1. free-standing ZrO2 slab (parent phase: monoclinic P21/c, orientation: (111), cation layers: 5), each surface carrying 3 added NH3 per 49 Å²: one-shot HSE06 on r2SCAN+rVV10 orbitals and geometries (remark: not checked against measurements) surface energy σ (mean of both faces, relative to the crystal and free NH3 at 0 K) 0.5 J/m2, energy above the monoclinic bulk (space group P21/c), with NH3 referenced to the free molecule at 0 K 140.1 meV per cation, energy of adsorption on the initially bare film, per NH3 (negative when energetically favoured) -0.810 eV
2. free-standing Hf0.5Zr0.5O2 slab (parent phase: monoclinic P21/c, orientation: (-101), cation layers: 8), alternating planes of hafnium and zirconium, uptake of 1 HCl per 35 Å² cell on each face: PBEsol on r2SCAN+rVV10 geometries (remark: not checked against measurements) surface energy σ (mean of both faces, relative to the crystal and free HCl at 0 K) 0.5 J/m2, energy above the monoclinic bulk (space group P21/c), with HCl referenced to the free molecule at 0 K 126.2 meV per cation, energy of adsorption on the initially bare film, per HCl (negative when energetically favoured) -2.058 eV